First-principles data

lithium copper gold oxide Li2CuAuO2 (Fmmm)
functional: PBEsol
E_form: -1.13 eV/atom

molybdenum rhenium sulfide Mo3ReS8 (Pmm2), As dopant on a S site (As_S) (site 3 of 4), with 6.25% arsenic
functional: LDA
remark: doubtful: the average over energy may be far from the value at the Fermi level itself, and can even change the other way
electronic density of states near the Fermi level (within about 0.4 eV): 0.282 states/eV per atom

Rh (Fm-3m)
functional: PBE+SOC
electronic density of states near the Fermi level (within about 0.2 eV): 1.282 states/eV per atom
mean magnitude of the group velocity on the Fermi surface: 6.049 10⁵ m/s

titanium tungsten germanide Ti9WGe6 (Amm2), Al dopant on a Ge site (Al_Ge) (site 2 of 4), 1 out of 12
functional: PBE
energy of substitution: 0.94 eV

Cr-Mo compound CrMo (Pm-3m)
functional: PBE
remark: doubtful
cell volume per atom: 13.7 Å3/atom

SnGe2SeTe2 (P3m1), neutral Te-on-Ge antisite defect (Te_Ge) (next to 6 Te), 24-site supercell
functional: PW91
remark: doubtful: the moment doesn't fit the electron count, so bands are partly filled on this k-mesh
calculated energy separation between the highest filled and lowest empty states: 0.000 eV

tantalum molybdenum selenide TaMoSe4 (Cm)
functional: optB88-vdW
electronic density of states near the Fermi level (within about 0.2 eV): 0.553 states/eV per atom

hafnium zirconium titanium selenide HfZrTiSe6 (R3), ultrathin sheet, 2 monolayers
functional: PBE+D3(BJ)
remark: doubtful
electronic density of states near the Fermi level (within about 0.2 eV): 0.112 states/eV per atom

Co-Al compound Co7Al9 (Pm-3m), neutral Al-on-Co antisite defect (Al_Co) (site 2 of 3), Co-rich limit, 32-atom supercell
functional: PBEsol
defect formation enthalpy ΔHf: 2.30 eV

potassium mercury oxide K2HgO2 (I4/mmm), (1 0 0) surface plane, 7.8 Å thin film
functional: LDA
remark: doubtful: it includes the strain energy of another functional's geometry
surface formation energy: 0.45 J/m^2

hexagonal close-packed Zr (10-11) surface, 12.1 Å thin film
functional: PET-OMAD-S (machine-learned potential)
surface formation energy: 1.59 J/m^2
experiment: Zr (α (hcp), P63/mmc): mean surface energy 1.9 J/m²

CrSiTe3 (R-3), ultrathin sheet, 1 monolayer
functional: PBE
electron affinity: 4.45 eV